Calculated properties

formula	space group	system	functional	result	measured
Ga₂Cu₃Li₃	#160	-	DFT-r2SCAN	ρ 5.75 g/cc; E_hull (compound itself excluded from the hull) 25 meV/atom; E_coh per atom 2.97 eV per atom; Fermi-level density of states 0.28 per eV per atom	-
RuMg₂Si₂	#12	-	DFT-r2SCAN	ρ 4.08 g/cc; E_hull (compound itself excluded from the hull) 30 meV/atom; E_coh per atom 4.18 eV per atom; Fermi-level density of states 0.36 per eV per atom	-
AuRu₂Zr	#123	-	DFT-r2SCAN	ρ 12.79 g/cc; E_hull (compound itself excluded from the hull) 120 meV/atom; E_coh per atom 5.73 eV per atom; Fermi-level density of states 0.85 per eV per atom	-
antiperovskite SnCo₃C	#221	-	DFT-r2SCAN	ρ 9.13 g/cc; E_hull (compound itself excluded from the hull) 148 meV/atom; E_coh per atom 4.86 eV per atom; Fermi-level density of states 0.33 per eV per atom	-
BaSi₆ON₈	#44	-	DFT-r2SCAN	ρ 3.77 g/cc; E_hull (compound itself excluded from the hull) -9 meV/atom; E_coh per atom 5.99 eV per atom	-
CdNa₇	#225	-	DFT-r2SCAN	ρ 1.71 g/cc; E_hull (compound itself excluded from the hull) 38 meV/atom; E_coh per atom 1.07 eV per atom; Fermi-level density of states 0.55 per eV per atom	-
dicobalt germanide	#62	-	DFT-PBEsol	ρ 9.52 g/cc; E_hull (compound itself excluded from the hull) 1 meV/atom; Fermi-level density of states 0.99 per eV per atom	Co2Ge (hexagonal, P63/mmc): density = 8.91 g/cm³
Nb₅SiB₂ T2 phase	-	-	DFT-r2SCAN	ρ 7.52 g/cc; E_hull (compound itself excluded from the hull) -25 meV/atom; E_coh per atom 6.88 eV per atom; Fermi-level density of states 0.37 per eV per atom	-
FeMnZr	#38	-	DFT-r2SCAN	ρ 7.15 g/cc; E_hull (compound itself excluded from the hull) 43 meV/atom; E_coh per atom 4.67 eV per atom; Fermi-level density of states 0.60 per eV per atom	-
Bi₂AsSe	#166	-	r2SCAN+rVV10	ρ 8.74 g/cc; E_hull (compound itself excluded from the hull) 96 meV/atom; E_coh per atom 2.81 eV per atom; Fermi-level density of states 0.477 per eV per atom	-
IrNiSi	#62	-	DFT (LDA)	ρ 13.06 g/cc; E_hull (compound itself excluded from the hull) 22 meV/atom; Fermi-level density of states 0.68 per eV per atom	-
In₄PtSr	#63	-	r2SCAN+rVV10	ρ 8.50 g/cc; E_hull (compound itself excluded from the hull) -9 meV/atom; E_coh per atom 3.72 eV per atom; Fermi-level density of states 0.32 per eV per atom	-
Cu₄Lu₃Si₄	#71	-	DFT-r2SCAN	ρ 8.51 g/cc; E_hull (compound itself excluded from the hull) -23 meV/atom; E_coh per atom 4.95 eV per atom; Fermi-level density of states 0.20 per eV per atom	-
InCdSbTe	#31	-	r2SCAN+rVV10	ρ 5.71 g/cc; E_hull (compound itself excluded from the hull) 15 meV/atom; E_coh per atom 2.66 eV per atom	-
CrInTeO₆	#150	-	DFT-r2SCAN	ρ 6.33 g/cc; E_hull (compound itself excluded from the hull) 5 meV/atom; E_coh per atom 4.53 eV per atom	-
NaInTe2	Ibam	no spin	r2SCAN+rVV10	ρ 5.27 g/cc; E_coh per atom 2.93 eV per atom	-
potassium tetratitanate	#12	-	r2SCAN+rVV10	ρ 3.50 g/cc; E_hull (compound itself excluded from the hull) 1 meV/atom; E_coh per atom 6.31 eV per atom	-
SnK₂P₂	#72	-	r2SCAN+rVV10	ρ 2.79 g/cc; E_hull (compound itself excluded from the hull) 38 meV/atom; E_coh per atom 2.95 eV per atom	-
ZrSi2	Cmcm	-	DFT-r2SCAN	ρ 4.87 g/cc; E_hull (compound itself excluded from the hull) -4 meV/atom; E_coh per atom 5.67 eV per atom; Fermi-level density of states 0.21 per eV per atom	density = 4880 kg/m³ (orthorhombic)
BiMnO3	Pnma	-	r2SCAN+U	ρ 8.55 g/cc; E_hull (compound itself excluded from the hull) 32 meV/atom	BiMnO3 (perovskite): density = 8.43 g/cm³ (from unit-cell volume)
TiLa₂O₅	#62	-	DFT-r2SCAN	ρ 5.44 g/cc; E_hull (compound itself excluded from the hull) -24 meV/atom; E_coh per atom 7.02 eV per atom	density = 5500 kg/m³
CaAuP	P63/mmc	-	DFT-r2SCAN	ρ 7.11 g/cc; E_hull (compound itself excluded from the hull) -85 meV/atom; Fermi-level density of states 0.04 per eV per atom	-
Ho6YSe8	Fm-3m	-	r2SCAN+rVV10	ρ 7.78 g/cc; E_hull (compound itself excluded from the hull) 2 meV/atom; Fermi-level density of states 0.32 per eV per atom	-
Sc₃N₂	#166	-	DFT-r2SCAN	ρ 3.80 g/cc; E_hull (compound itself excluded from the hull) 24 meV/atom; E_coh per atom 6.07 eV per atom; Fermi-level density of states 0.51 per eV per atom	-
MgKP	#129	-	DFT-r2SCAN	ρ 2.10 g/cc; E_hull (compound itself excluded from the hull) -168 meV/atom; E_coh per atom 2.80 eV per atom	-
GaMn₂Ge	#4	-	DFT-r2SCAN	ρ 7.20 g/cc; E_hull (compound itself excluded from the hull) 77 meV/atom; E_coh per atom 3.41 eV per atom; Fermi-level density of states 0.48 per eV per atom	-
Rh₂YSi	#225	-	DFT-r2SCAN	ρ 8.35 g/cc; E_hull (compound itself excluded from the hull) 364 meV/atom; E_coh per atom 5.65 eV per atom; Fermi-level density of states 0.50 per eV per atom	-
RuNbSb half-Heusler	-	-	DFT-r2SCAN	ρ 8.97 g/cc; E_hull (compound itself excluded from the hull) -215 meV/atom; E_coh per atom 5.62 eV per atom	-
Ga₄SiSb₂Te	#121	-	r2SCAN+rVV10	ρ 5.22 g/cc; E_hull (compound itself excluded from the hull) 20 meV/atom; E_coh per atom 3.32 eV per atom	-
MoFeLaCaO₆	#7	-	r2SCAN+U	ρ 5.82 g/cc; E_hull (compound itself excluded from the hull) 17 meV/atom	-
SrAs₂O₆	#162	-	DFT-r2SCAN	ρ 4.93 g/cc; E_hull (compound itself excluded from the hull) -93 meV/atom; E_coh per atom 4.66 eV per atom	-
ScTe₂	#12	-	DFT-r2SCAN	ρ 5.35 g/cc; E_hull (compound itself excluded from the hull) 42 meV/atom; E_coh per atom 4.01 eV per atom	-